Calculated properties

With r2SCAN+rVV10, we obtain for monoclinic bismuth diselenide (BiSe$_{2}$) in C2/m a shear modulus of 11.0 GPa, a Young's modulus of 28.0 GPa, a Poisson ratio of 0.28, a density of 6.73 g/cm³, a hydrostatic bulk modulus of 19.3 GPa and a universal anisotropy index of 4.5.
With r2SCAN, we obtain for orthorhombic Hf$_{3}$V$_{2}$Ga$_{6}$ in Pmmn a shear modulus of 85.5 GPa, a Young's modulus of 208 GPa, a Poisson ratio of 0.22, a density of 9.54 g/cm³, a hydrostatic bulk modulus of 123 GPa and a universal anisotropy index of 0.04.
With r2SCAN, we obtain for hexagonal Y$_{3}$Ti$_{3}$Rh$_{9}$Si$_{2}$ in P$\bar{6}$2m a shear modulus of 70.5 GPa, a Young's modulus of 186 GPa, a Poisson ratio of 0.32, a density of 8.41 g/cm³, a hydrostatic bulk modulus of 174 GPa and a universal anisotropy index of 0.06.
With r2SCAN, we obtain for orthorhombic Ta$_{2}$Ni$_{3}$Ir$_{3}$ in Pmmm a shear modulus of 144 GPa, a Young's modulus of 371 GPa, a Poisson ratio of 0.29, a density of 17.1 g/cm³, a hydrostatic bulk modulus of 289 GPa and a universal anisotropy index of 0.34.